Simulation summary

Ru (0001), bare, reaction HfCpCl3 → C5H4Cl3Hf* + H* (by C-H scission; HfCpCl3 = trichloro(cyclopentadienyl)hafnium) at a full inhibitor layer of (dimethylamino)trimethylsilane (bound by SiMe3(NMe2) → SiC5H14N* + ½ H2; 1.9 per nm²), A = 1.57 nm², P = 10 Pa | transition-state theory on optB88-vdW//r2SCAN+rVV10 (remark: not checked against measurements; from a constrained structure, not a true saddle; the inhibitors move aside, over an unknown barrier; the top may be a constrained point on the way into the layer; with estimated vibrations) | log10 of the rate constant from the adsorbed state in s⁻¹ at 250 °C 6.2
amorphous Si$_3$N$_4$ with surface densities of 4.3 NH$_2$ and 4.3 NH per nm², reaction [C2H3O2]* + Hf(NMe2)4 → NMe2* + [C2H3O2]Hf(NMe2)3 (Hf(NMe2)4 = tetrakis(dimethylamido)hafnium) at a full inhibitor layer of acetic acid (bound by AcOH + NH2* → C2H3O2* + NH3; 4.3 per nm²), less one molecule per cell,, A = 1.16 nm², P = 10 Pa | transition-state theory on optB88-vdW//r2SCAN+rVV10 (remark: not checked against measurements; from a constrained structure, not a true saddle; its edge-sharing tetrahedra may be unusually reactive; one patch of a glass that a learned potential made; the slab has a lower form; with estimated vibrations) | log10 of the rate constant from the adsorbed state in s⁻¹ at 250 °C -0.7
amorphous HfO$_2$ with 6.7 OH/nm², reaction Hf(NMe2)4 → HfC8H24N4(H)* (in which the surface's O-H bond parts, with what it took from the surface in brackets; Hf(NMe2)4 = tetrakis(dimethylamido)hafnium) at a full inhibitor layer of butylamine (bound by BuNH2 + OH* → C4H10N* + H2O; 4.2 per nm²), less one molecule per cell,, A = 1.19 nm², P = 10 Pa | transition-state theory on ωB97M-V//r2SCAN+rVV10 (remark: not checked against measurements; from a constrained structure, not a true saddle; one patch of a glass that a learned potential made; the top may be a constrained point on the way into the layer; with estimated vibrations) | log10 of the rate constant from the adsorbed state in s⁻¹ at 250 °C 1.5
amorphous SiO$_2$ with 4.1 OH/nm², reaction [C4H12NSi]* + Mo(C6H6)2 → [C4H12NSi]Mo(C6H6)* + C6H6 at a full inhibitor layer of bis(dimethylamino)dimethylsilane (bound by SiMe2(NMe2)2 + H* → SiC4H12N* + C2H7N; 2.1 per nm²), less one molecule per cell,, A = 1.45 nm², P = 10 Pa | transition-state theory on HSE06-D3(BJ)//r2SCAN+rVV10 (remark: not checked against measurements; from a constrained structure, not a true saddle; one patch of a glass that a learned potential made; the reference layer relaxed to a lower form; the slab has a lower form; with estimated vibrations) | log10 of the rate constant from the adsorbed state in s⁻¹ at 250 °C -15.6
amorphous Al$_2$O$_3$ with 7.2 OH/nm², reaction O-H* + HfCpCl3 → O-HfCl3* + CpH (HfCpCl3 = trichloro(cyclopentadienyl)hafnium), A = 1.11 nm², P = 10 Pa | transition-state theory on HSE06-D3(BJ)//r2SCAN+rVV10 (remark: r2SCAN+rVV10 missed its lab check on sticking probabilities; a higher saddle may lie on the way; includes a surface proton's move; one patch of a glass that a learned potential made; other bonds change too; the slab has a lower form; with estimated vibrations) | log10 of the rate constant from the adsorbed state in s⁻¹ at 250 °C 0.9
amorphous TiO2 with 4.1 OH per nm², reaction C3H9Si* + H2 → C3H10Si + H* at a full inhibitor layer of (dimethylamino)trimethylsilane (bound by SiMe3(NMe2) + H* → SiC3H9* + C2H7N; 3.4 per nm²), 1.46 nm² cell, gas at 10 Pa | transition-state theory on HSE06-D3(BJ)//r2SCAN+rVV10 (remark: r2SCAN+rVV10 missed its lab check on layers' densities and losses; one patch of a glass that a learned potential made; with estimated vibrations) | log10 of the rate constant from the adsorbed state in s⁻¹ at 250 °C -11.1
amorphous MoO$_3$ surface bearing 4.1 OH groups per square nanometer, a model of the native oxide on Mo metal, reaction [C6H6N]* + MoO2Cl2 → Cl* + [C6H6N]MoO2Cl at a full inhibitor layer of aniline (bound by aniline + OH* → C6H6N* + H2O; 2.7 per nm²), A = 1.46 nm², P = 10 Pa | transition-state theory on rev-vdW-DF2//r2SCAN+rVV10 (remark: not checked against measurements; an unconfirmed saddle; one patch of a glass that a learned potential made; with estimated vibrations) | log10 of the rate constant from the adsorbed state in s⁻¹ at 400 °C 4.2
bare W(110), reaction Hf(NMe2)4 → Hf(NMe2)3* + NMe2* (Hf(NMe2)4 = tetrakis(dimethylamido)hafnium) at a full inhibitor layer of ethanethiol (bound by EtSH → C2H5S* + ½ H2; 6.1 per nm²), less one molecule per cell,, 1.48 nm² cell, gas at 10 Pa | transition-state theory on rev-vdW-DF2//r2SCAN+rVV10 (remark: not checked against measurements; an unconfirmed saddle; with estimated vibrations) | log10 of the rate constant from the adsorbed state in s⁻¹ at 250 °C -12.0
Cu$_2$O(100) with 5.6 bridging OH/nm² (model of native copper oxide), reaction O-H* + HfCl4 → O-HfCl3* + HCl at a full inhibitor layer of (dimethylamino)trimethylsilane (bound by SiMe3(NMe2) + H* → SiC3H9* + C2H7N; 2.8 per nm²), A = 1.43 nm², P = 10 Pa | transition-state theory on rev-vdW-DF2//r2SCAN+rVV10 (remark: not checked against measurements; from a constrained structure, not a true saddle; the products lie above the transition state; with estimated vibrations) | log10 of the rate constant from the adsorbed state in s⁻¹ at 250 °C -0.7
Pt (111), bare, reaction Mo(MeCp)(CO)2(NO) → Mo(MeCp)(CO)2* + NO* (Mo(MeCp)(CO)2(NO) = dicarbonyl(methylcyclopentadienyl)(nitrosyl)molybdenum), A = 1.07 nm², P = 10 Pa | transition-state theory on optB88-vdW//r2SCAN+rVV10 (remark: r2SCAN+rVV10 missed its lab check on sticking probabilities; its electronic state is in doubt) | log10 of the rate constant from the adsorbed state in s⁻¹ at 250 °C 11.2
bare TiN(100), reaction aniline → NHPh* + H* (by N-H scission, with the H going to the surface's N), 1.16 nm² cell, gas at 10 Pa | transition-state theory on rev-vdW-DF2//r2SCAN+rVV10 (remark: this method missed its lab check on sticking probabilities; with estimated vibrations) | log10 of the rate constant from the adsorbed state in s⁻¹ at 250 °C 5.8
Cu (111), bare, reaction Hf(NMe2)4 → Hf(NMe2)3* + NMe2* (Hf(NMe2)4 = tetrakis(dimethylamido)hafnium) at a full inhibitor layer of butylamine (bound by BuNH2 → C4H10N* + ½ H2; 6.1 per nm²), less one molecule per cell,, A = 1.48 nm², P = 10 Pa | transition-state theory on rev-vdW-DF2//r2SCAN+rVV10 (remark: not checked against measurements; a surface atom is drawn up, over an unknown barrier; from a constrained structure, not a true saddle; the inhibitors move aside, over an unknown barrier; with estimated vibrations) | log10 of the rate constant from the adsorbed state in s⁻¹ at 250 °C -27.4
amorphous Ta$_2$O$_5$ with 4.7 OH/nm², reaction Ru(PhEt)(Et-chd) → Ru(PhEt)* + Et-chd (Ru(PhEt)(Et-chd) = (1-ethyl-1,4-cyclohexadiene)(ethylbenzene)ruthenium), A = 1.27 nm², P = 10 Pa | transition-state theory on HSE06-D3(BJ)//r2SCAN+rVV10 (remark: r2SCAN+rVV10 missed its lab check on sticking probabilities; a lower path may exist; a structure isn't fully relaxed; one patch of a glass that a learned potential made; the saddle may be that of another motion; the slab has a lower form; with estimated vibrations) | log10 of the rate constant from the adsorbed state in s⁻¹ at 250 °C -15.9
wurtzite CoO(0001) with 5.7 bridging OH per nm² (a model of cobalt's native oxide), reaction [C2H3O2]* + MoO2Cl2 → Cl* + [C2H3O2]MoO2Cl* at a full inhibitor layer of acetic acid (bound by AcOH + OH* → C2H3O2* + H2O; 5.7 per nm²), 1.40 nm² cell, gas at 10 Pa | transition-state theory on optB88-vdW//r2SCAN+rVV10 (remark: not checked against measurements; from a constrained structure, not a true saddle; its electronic state is in doubt; this method nearly closes the oxide's gap; with estimated vibrations) | log10 of the rate constant from the adsorbed state in s⁻¹ at 400 °C 12.6 | log10 of the forward turnover frequency in s⁻¹ at 400 °C, neglecting the reverse reaction 2.8